Computed values

Formula; Theory; Remark; Result
Pnma HfSi(110) on Fm-3m Cu(100), fit 3; r2SCAN+rVV10; -; "interfacial work of separation 2.94 J/m²; minimum interfacial distance 2.35 Å; Φ(film) − Φ(substrate) -0.518 eV"
Ru(0001)/LiF(001) stack; r2SCAN+rVV10; this method failed a lab check: a work of adhesion's change between two substrates; "interfacial work of separation 0.410 J/m²; adhesion work (no more than twice the surface energy of the metal) 0.409 J/m²; contact angle (CA) 151 °"
Cu2CdGeSe4(001) with a MoSe2(0001) overlayer; r2SCAN+rVV10; -; "interfacial work of separation 0.335 J/m²; minimum interfacial distance 2.53 Å; interfacial dipole shift -0.272 eV"
F-43m ZnS(110) on P21/c Ba2TiO4(10-1); r2SCAN+rVV10; -; "interfacial work of separation 0.832 J/m²; minimum interfacial distance 1.93 Å; interfacial dipole shift 1.55 eV"
SrZnF4(001) with a KTaO3(100) overlayer; r2SCAN+rVV10; -; "interfacial work of separation 0.692 J/m²; minimum interfacial distance 2.52 Å; interfacial dipole shift -1.61 eV"
Ir(111)/baddeleyite-structured HfO2(−111) stack; r2SCAN+rVV10; this method failed a lab check: a work of adhesion's change between two substrates; "interfacial work of separation 1.45 J/m²; adhesion work (no more than twice the surface energy of the metal) 1.45 J/m²; contact angle (CA) 120 °"
Fm-3m Na2S(111) on Pm-3m BaSnO3(110); r2SCAN+rVV10; -; "interfacial work of separation 0.489 J/m²; minimum interfacial distance 2.20 Å; interfacial dipole shift -0.740 eV"
Ta2Se3(10-1) with a hexagonal YSi2(11-20) overlayer; r2SCAN+rVV10; -; "interfacial work of separation 0.660 J/m²; minimum interfacial distance 2.71 Å; Φ(film) − Φ(substrate) -0.816 eV"
Ba2OTe(001) with a ZnGa2S4(100) overlayer; r2SCAN+rVV10; -; "interfacial work of separation 0.248 J/m²; minimum interfacial distance 3.59 Å; interfacial dipole shift 0.291 eV"
Pm-3m ScRh3(111) on P4/mmm FePt(101); r2SCAN+rVV10; -; "interfacial work of separation 4.35 J/m²; minimum interfacial distance 2.58 Å; Φ(film) − Φ(substrate) -0.437 eV"
SrTiO3(110) with a LaScO3(001) overlayer, coincidence cell 2; r2SCAN+rVV10; -; "interfacial work of separation 2.86 J/m²; minimum interfacial distance 1.95 Å; interfacial dipole shift 0.00687 eV"
Cr(110)/YVO4(100) stack; r2SCAN+rVV10; this method failed a lab check: a work of adhesion's change between two substrates; "interfacial work of separation 1.46 J/m²; adhesion work (no more than twice the surface energy of the metal) 1.46 J/m²; contact angle (CA) 122 °"
NbSb2(20-1) with a Cu2SnTe3(010) overlayer; r2SCAN+rVV10; -; "interfacial work of separation 0.631 J/m²; minimum interfacial distance 2.56 Å; Φ(film) − Φ(substrate) -0.146 eV"
BaZnOS(010) with a cubic NbN(100) overlayer; r2SCAN+rVV10; this method failed a lab check: work of separation; interfacial work of separation 0.651 J/m²
La(001) on Al-ended Ti2AlC(0001) (211 MAX structure); r2SCAN+rVV10; -; "interfacial work of separation 2.17 J/m²; adhesion work (no more than twice the surface energy of the metal) 1.68 J/m²; contact angle (CA) 0 °; film–substrate separation 2.38 Å"
WSe2(0001) with a trigonal La2O3(0001) overlayer, coincidence cell 2; r2SCAN+rVV10; -; "interfacial work of separation 0.343 J/m²; minimum interfacial distance 3.13 Å; interfacial dipole shift -0.00261 eV"
cubic SrZrO3(100) with a SrSe(100) overlayer; r2SCAN+rVV10; -; "interfacial work of separation 0.846 J/m²; minimum interfacial distance 2.50 Å; interfacial dipole shift 0.431 eV"
P63/mmc LiO(0001) on R3m MoS2(0001); r2SCAN+rVV10; -; "interfacial work of separation 0.414 J/m²; minimum interfacial distance 2.80 Å; interfacial dipole shift -1.24 eV"
FeAl3Si2(110) with a MgB2(10-11) overlayer; r2SCAN+rVV10; -; "interfacial work of separation 2.53 J/m²; minimum interfacial distance 2.13 Å; Φ(film) − Φ(substrate) -0.788 eV"
LaScO3(001) with a Nb(110) overlayer, coincidence cell 2; r2SCAN+rVV10; this method failed a lab check: work of separation; interfacial work of separation 2.15 J/m²
Rb2Se(110) with a PbS(110) overlayer, coincidence cell 2; r2SCAN+rVV10; -; "interfacial work of separation 0.754 J/m²; minimum interfacial distance 2.84 Å; interfacial dipole shift 1.22 eV"
Fm-3m Al(111) on P4/mmm PdHg(110); r2SCAN+rVV10; -; "interfacial work of separation 2.33 J/m²; minimum interfacial distance 2.43 Å; Φ(film) − Φ(substrate) -0.408 eV"
Zn2PN3(100) with a MgB7(011) overlayer; r2SCAN+rVV10; -; "interfacial work of separation 2.04 J/m²; minimum interfacial distance 1.57 Å; interfacial dipole shift 0.975 eV"
AlF3(10-14) with a Ga2AsP(100) [zincblende (110)] overlayer; r2SCAN+rVV10; -; "interfacial work of separation 0.723 J/m²; minimum interfacial distance 1.97 Å; interfacial dipole shift -1.62 eV"